| Crystal | Case | Theory | Remark | Result |
|---|---|---|---|---|
| gaseous P(OH)(OiPr)2 | name: hydroxydiisopropoxyphosphine | PBE0-D3(BJ)//ωB97X-D3(BJ) | not checked against measurements | vertical ionization energy 8.86 eV; adiabatic ionization potential 7.74 eV; adiabatic electron affinity (AEA) with the anion as a loose complex of fragments 0.16 eV; VDE (fragmented anion, loosely held together) 1.52 eV |
| gaseous Mo(acac)3 | name: tris(acetylacetonato)molybdenum | r2SCAN-D4//ωB97X-D3(BJ) | not checked against measurements | vertical ionization energy 6.08 eV; adiabatic ionization potential 5.49 eV; anion VDE 0.98 eV |
| gaseous RuHCl3 | name: trichlorohydridoruthenium | CCSD(T)//ωB97X-D3(BJ) | not checked against measurements; a ground state's spin is unsure; this method's vertical and adiabatic electronic energies are in an impossible order, so at least one is poor | vertical ionization energy 9.49 eV; adiabatic ionisation energy to the rearranged cation 9.57 eV |
| gaseous V(O)Et3 | name: triethyloxovanadium | B2GP-PLYP-D3(BJ)//ωB97X-D3(BJ) | not checked against measurements; spin-contaminated | vertical ionization energy 9.54 eV |
| gaseous MgCl(NEtMe) | name: chloro(ethylmethylamido)magnesium | r2SCAN-D4//ωB97X-D3(BJ) | not checked against measurements | vertical ionization energy 7.52 eV; adiabatic ionization potential 7.26 eV; adiabatic electron affinity (AEA) 0.78 eV; anion VDE 1.61 eV |
| gaseous P(NEt2)2(OH) | name: bis(diethylamino)(hydroxy)phosphine | PBE0-D3(BJ)//ωB97X-D3(BJ) | not checked against measurements | vertical ionization energy 7.11 eV; adiabatic ionization potential 6.79 eV |
| gaseous Hf(SiH3)(NMe2)3 | name: tris(dimethylamido)(silyl)hafnium | PBE0-D3(BJ)//ωB97X-D3(BJ) | not checked against measurements | vertical ionization energy 7.68 eV; adiabatic ionization potential 7.33 eV |
| gaseous W(CO)4(NCMe) | name: (acetonitrile)tetracarbonyltungsten | B2GP-PLYP-D3(BJ)//ωB97X-D3(BJ) | not checked against measurements | vertical ionization energy 7.98 eV; adiabatic ionization potential 7.24 eV; E(neutral) − E(anion) with both at the neutral equilibrium geometry 0.79 eV; anion VDE 2.06 eV |